With HSE06-D3(BJ), we obtain for the band of the N-H stretch of weakly hydrogen-bonded NH2 bonded to Hf and Si (one mode per cell) at the reacting site after the step N-H* + HfCl4 → N-HfCl3* + HCl on α-cristobalite SiO$_{2}$(101) with a surface NH$_{2}$ density of 4.9 nm⁻² (supercell cross-section 1.6 nm²) (remark: such values missed their lab check in r2SCAN+rVV10; one of several forms of this termination; the product may have lower forms) a harmonic wavenumber of 3430 cm-1.